Calculated properties

According to r²SCAN+rVV10, the (0 0 1) surface plane of Ag2AuTaTe4 in P-42m has a surface energy σ of 0.42 J/m².